Simulation summary

rev-vdW-DF2 run on BN in P6̄m2, No. 187, free-standing 2D crystal, 3 layers finished: cleavage energy = 0.4 J/m2
LDA run on Sn3S2Se4 in C2/m, sheet, 2 layers finished: cleavage energy = 0.2 J/m2
PBE+D3(BJ) run on WSSe in R3m, sheet, 3 layers finished: cleavage energy = 0.7 J/m2
SevenNet-0+D3(BJ) (machine-learned potential) run on AsSbI₆ in R3, No. 146, free-standing 2D crystal, 2 layers finished: cleavage energy = 0.2 J/m2